First-principles data

Ag5Cu6Al (Cm), neutral Cu vacancy (site 5 of 6), 36-atom cell, from the pure elements / PET-OMAD-S (machine-learned potential) / formation energy 0.8 eV
MoPt$_9$In$_2$ (P4/mmm), neutral platinum vacancy defect (site 3 of 4), pure-element reservoirs, 24-atom supercell / TPSS (remark: doubtful: it includes the strain energy of another functional's geometry) / formation energy 1.4 eV
Ti4NiAl7 (Immm), neutral B interstitial, 36-atom cell, from the pure elements / PBEsol / formation energy 0.4 eV
TaNb$_6$MoC$_4$ (P3m1), neutral molybdenum vacancy defect, pure-element reservoirs, 48-atom supercell / r2SCAN / formation energy 4.1 eV
GaAl$_6$N$_3$P$_4$ (R3m), neutral aluminum vacancy defect (site 5 of 6), pure-element reservoirs, 42-atom supercell / r²SCAN+D3(BJ) / formation energy 3.4 eV
SrAuSi (P3m1), neutral gold vacancy defect, pure-element reservoirs, 54-atom supercell / PBEsol / formation energy 2.4 eV
Sc$_3$In$_2$AlN$_6$ (Pm), neutral nitrogen vacancy defect (site 2 of 6), pure-element reservoirs, 48-atom supercell / WC (remark: doubtful: it includes the strain energy of another functional's geometry) / formation energy 3.4 eV
VMnIrNi (Pmmm), neutral antisite manganese on the iridium sublattice, pure-element reservoirs, 32-atom supercell / r2SCAN (remark: doubtful) / formation energy 0.9 eV
Ga$_2$AlBAs$_4$ (P$\bar{4}$2m), neutral arsenic vacancy defect, pure-element reservoirs, 64-atom supercell / HSE06 (remark: doubtful: it includes the strain energy of another functional's geometry) / formation energy 3.2 eV
IrCuIn$_4$ (Fmmm), neutral antisite indium on the iridium sublattice, pure-element reservoirs, 24-atom supercell / r²SCAN+SOC (remark: doubtful: it includes the strain energy of another functional's geometry) / formation energy 1.4 eV
HfTa$_3$N$_6$ (P2$_1$/m), neutral tantalum vacancy defect (site 1 of 3), pure-element reservoirs, 40-atom supercell / HSE06 (remark: doubtful: it includes the strain energy of another functional's geometry) / formation energy 6.8 eV
Mg$_2$Au$_9$ (P$\bar{1}$), neutral magnesium vacancy defect, in the magnesium-rich limit, using a cell of 33 atoms / r2SCAN / formation energy 2.0 eV
HfSn$_3$S$_4$Se$_4$ (P3m1), neutral tin vacancy defect (site 1 of 3), pure-element reservoirs, 36-atom supercell / r²SCAN+D3(BJ) / formation energy 2.2 eV
Mo$_4$Cr$_5$ (I4/mmm), neutral molybdenum vacancy defect, in the molybdenum-rich limit, using a cell of 27 atoms / SCAN (remark: doubtful: it includes the strain energy of another functional's geometry) / formation energy 3.1 eV
Na$_5$HCl$_4$ (I4/mmm), neutral fluorine interstitial defect, pure-element reservoirs, 30-atom supercell / r²SCAN+D3(BJ) / formation energy -0.4 eV
AlB$_2$N$_3$ (Pm), neutral aluminum vacancy defect (site 1 of 2), pure-element reservoirs, 48-atom supercell / AM05 (remark: doubtful: it includes the strain energy of another functional's geometry) / formation energy 7.1 eV
Mg$_9$In$_4$ (I4/m), neutral magnesium vacancy defect (site 1 of 3), in the magnesium-rich limit, using a cell of 39 atoms / r2SCAN (remark: doubtful) / formation energy 0.7 eV
Zr$_6$NbC$_7$ (R$\bar{3}$m), neutral carbon vacancy defect (site 4 of 4), pure-element reservoirs, 42-atom supercell / r2SCAN / formation energy 1.2 eV
CaZnIn (P31m), neutral indium vacancy defect (next to 6 Ca and 3 Zn), pure-element reservoirs, 27-atom supercell / PET-OMAD-S (machine-learned potential) / formation energy 0.9 eV
MnCu$_2$Ga (P4/mmm), neutral antisite copper on the gallium sublattice, pure-element reservoirs, 32-atom supercell / MACE-MPA-0 (machine-learned potential) / formation energy 0.7 eV
NbTi$_5$Si$_6$ (Immm), neutral nitrogen interstitial defect, pure-element reservoirs, 24-atom supercell / GAM (remark: doubtful: it includes the strain energy of another functional's geometry) / formation energy 1.7 eV
Cd$_2$HgZn$_3$Se$_6$ (P3m1), neutral oxygen interstitial defect, pure-element reservoirs, 36-atom supercell / LDA (remark: doubtful: it includes the strain energy of another functional's geometry) / formation energy -0.5 eV
Co$_8$Ni (I4/mmm), neutral cobalt vacancy defect (next to 10 Co and 2 Ni), in the cobalt-rich limit, using a cell of 27 atoms / HSE06 (remark: doubtful: it includes the strain energy of another functional's geometry) / formation energy 1.3 eV
Ge$_2$Si$_5$C$_5$Sn$_2$ (R3m), neutral germanium vacancy defect (site 1 of 2), pure-element reservoirs, 42-atom supercell / LDA (remark: doubtful: it includes the strain energy of another functional's geometry) / formation energy 0.5 eV
ordered Sc$_{3.5}$Ga$_{1.5}$N (Cmmm), neutral antisite gallium on the nitrogen sublattice, pure-element reservoirs, 24-atom supercell / r2SCAN / formation energy 6.3 eV
V6IrGe (Pm-3), neutral V-on-Ge antisite, 32-atom cell, from the pure elements / r2SCAN / formation energy 0.8 eV
MgZn$_6$O$_7$ (Cm), neutral oxygen vacancy defect (site 2 of 7), pure-element reservoirs, 28-atom supercell / MACE-MPA-0+D3(BJ) (machine-learned potential) / formation energy 4.8 eV
MgSc$_2$InN (P4/mmm), neutral hydrogen interstitial defect, pure-element reservoirs, 30-atom supercell / r2SCAN / formation energy 0.2 eV
MgCdZn6Se8 (P-4m2), neutral Se vacancy (next to 1 Cd and 3 Zn), 32-atom cell, from the pure elements / PBEsol / formation energy 3.0 eV
Sr$_2$PtNi$_3$Sb$_4$ (P$\bar{4}$m2), neutral antimony vacancy defect (site 1 of 3), pure-element reservoirs, 30-atom supercell / r²SCAN+SOC (remark: doubtful: it includes the strain energy of another functional's geometry) / formation energy 1.5 eV
V$_2$NiAu (P4/mmm), neutral antisite vanadium on the gold sublattice, pure-element reservoirs, 32-atom supercell / LDA (remark: doubtful: it includes the strain energy of another functional's geometry) / formation energy 0.7 eV
Cd$_4$SnS$_5$ (I4/mmm), neutral cadmium vacancy defect (site 1 of 2), pure-element reservoirs, 50-atom supercell / r²SCAN+D3(BJ)-ATM / formation energy 0.7 eV